Calculated properties

## H-terminated InN(0001), reaction AlCH3(g) + H* → AlH(CH3)* (insertion in a surface bond) at a surface In atom, H on 3 of every 4 surface atoms, 1.30 nm² slab cell
HSE06-D3(BJ)//r2SCAN+rVV10 results
remark: not checked against measurements; a carrier lies partly on the slab's underside
apparent activation energy (TS relative to the separated reactants): -2.06 eV
reverse barrier: 0.60 eV

## clean, distorted cubic TaN(100) surface, C atom (bonded to H, 2 C and Mg, and to Ta of the surface; C-C 1.42 to 1.43 Å, C-Mg 2.38 Å, C-surface Ta 2.81 Å) of intact adsorbed MgCp2, coverage 0.65 × 10¹⁴ cm⁻²
r2SCAN+rVV10 results
remark: the thin slab distorts; the surface is metastable, as it has a lower form; partly dissociated, with a bond stretched by over 18%
C–H bond length: 1.09 Å
height relative to the topmost heavy atom of the surface before adsorption: 2.1 Å

## bare Mo(110) surface, Cl atom (bonded to W) of intact adsorbed WCl5, coverage 0.89 × 10¹⁴ cm⁻²
r2SCAN on r2SCAN+rVV10 geometries results
remark: at best metastable, as a reacted form is lower; a charge-transfer final state, so the main line may lie higher
q_Bader(Cl) with the core hole (hole charge included): 0.01 e
core-hole-induced increase in the adsorbate's Bader electron count (overestimates CT): 0.86

## a rearranged form of fluorinated monoclinic HfO2(-111), with F, after adsorbing 3.1 HF per nm², 1.31 nm² cell
r2SCAN+rVV10 results
remark: a rebuilt layer, which a real surface needn't reach; from a provisional projection
average ICOHP of uncleaved hafnium–oxygen back bonds before the surface is modified (raised surface Hf with 1 added F attached): -5.61 eV
ICOHP_avg of retained Hf–O back bonds following the modification step (lifted surface Hf coordinated by 1 introduced F): -4.39 eV

## 2H-WSe2 (P63/mmc) with Re on 2% of the W sites (3.2×10²⁰ cm⁻³), bulk layered crystal, periodic array of neutral dopants, at the undoped r2SCAN+rVV10 lattice, site symmetry mm2, no spin-orbit coupling
r2SCAN on r2SCAN+rVV10 geometries results
remark: not checked against measurements; another form is close in energy, and other methods may prefer it
VBM shift upon doping, with host-core alignment: -0.014 eV
VBM spectral weight: 99 %
Re character at the top of the valence band: 1.5 %
minority-spin VBM minus majority-spin VBM: 0.016 eV
ΔEC on doping (host-core aligned): -0.002 eV
CBM spectral weight: 81 %

## am-InGaZnO4, O atom (bonded to 3 In, 1 Ga and 1 Zn; 3.91 Å from the defect) at an O vacancy (charge +2; the missing O was bonded to 2 Ga and 1 Zn; nearest metals Zn at 2.1 Å, Ga at 2.4 Å, Zn at 2.9 Å, Ga at 2.9 Å and In at 3.1 Å)
r2SCAN meta-GGA results
remark: such values missed their lab check; a learned potential made the glass
oxygen-17 quadrupolar coupling C_Q: 0.76 MHz
EFG asymmetry parameter η: 0.42

## the reaction AlH(Me-amd)* → Al(Me-amd)* + H* on Ni(111), Me-amd: N,N'-dimethylacetamidinate
RPBE//rev-vdW-DF2 results
remark: this method puts whole depositions too far uphill
reaction energy E_rxn, non-interacting separate adsorbates: -1.69 eV

## tetragonal (P4mm) KNbO3(001) sandwiched between short-circuited Ir(001) electrodes, 16 cation planes thick, ending in NbO2 below and KO above, fcc Ir strained to fit the film, abrupt single-domain model, polarized toward the top interface
PBEsol with a finer k-mesh on r2SCAN+rVV10 geometries results
remark: the same calculation in HSE06 missed its lab check; sensitive to the k-mesh; a band edge is near the Fermi level in r2SCAN+rVV10, so carriers may spill into the film
Φn (P pointing away from the interface): 0.12 eV
n-type Schottky barrier with polarisation pointing towards the interface: -0.02 eV
hole barrier height for polarization directed away from the interface: 1.43 eV
hole SBH at the interface on the head side of the polarization vector: 1.57 eV

## F on O's site in amorphous In-Ga-Zn oxide (In:Ga:Zn = 1:2:1), at an O site originally bonded to Zn at 1.99 Å, In at 2.16 Å, Ga at 2.18 Å, In at 2.23 Å
HISS results
remark: a learned potential made the glass; not checked against measurements; one site in one model
Fermi level, counted upwards from the conduction band minimum, at which the ion takes two electrons and parts into a neutral O vacancy and a distant ion (charge +1): 0.10 eV

## low-cristobalite SiO2 (101) facet carrying trimethylsilyloxy groups at 2.4/nm² and OH at 2.4/nm², C atom (in C2H2; bonded to H and C, and to Si of the surface) of reacted C2H2 (turned into C3H5 (with CH3 from the slab, on Si)), coverage 0.61 × 10¹⁴ cm⁻²
r2SCAN+rVV10 results
remark: one of several forms of this termination; other products may be lower
C–H bond length: 1.09 Å
r(C-C): 1.34 Å
C(adsorbate)-Si(surface) bond distance: 1.86 Å
height relative to the topmost heavy atom of the surface before adsorption: -0.9 Å

## the reaction Ru(cymene)(chd)* → Ru(cymene)* + chd* on Ru(0001) precovered with 7.5 O per nm², 1.59 nm² cell, chd: 1,3-cyclohexadiene, cymene: p-cymene
rev-vdW-DF2 results
remark: this method missed its lab check on clean surfaces' barriers; the path may rise further; only an estimate, as no saddle converged
apparent activation energy relative to the gas-phase reactant: -0.31 eV

## amorphous In-Ga oxide (In:Ga = 1:5), Ga atom (bonded to 4 O; to 5 O without the defect; 3.90 Å from the defect) at an O vacancy (charge +2; the missing O was bonded to 3 Ga; nearest metals Ga at 1.9 Å, Ga at 2.2 Å, Ga at 2.8 Å, Ga at 3.0 Å and Ga at 3.3 Å)
LAK on r2SCAN geometries results
remark: such values missed their lab check; a learned potential made the glass; includes a lasting rearrangement of the glass
gallium-71 quadrupolar coupling C_Q: 19.4 MHz